First-principles data

Calculations on the reaction CH3C(C)CHC(CH3)CH2O* + O* → CH3C(C)CHC(CH3)CHO* + OH* on the Ru(0001) surface with rev-vdW-DF2 (remark: not checked against measurements) yield a reaction energy (each species adsorbed separately) of 0.38 eV.